| Compound | Symmetry | Case | Method | Remark | Result |
|---|---|---|---|---|---|
| Bi2BrS4Tm | P4/mmm, tetragonal | - | HSE06 hybrid DFT | - | calculated band gap 0.0 eV |
| Ge3NiSe2Te2 | Cm, monoclinic | in the SnGe3Se2Te2 lattice | HISS | doubtful | calculated band gap 0.3 eV |
| Ir8CoRu | P4/m | - | HSE06 hybrid DFT | - | volume 14 Å³/atom |
| AgMo4Pt3 | Cmm2, orthorhombic | - | r2SCAN+rVV10 | - | density of states within about 0.2 eV of the Fermi level 0.646 states/eV per atom |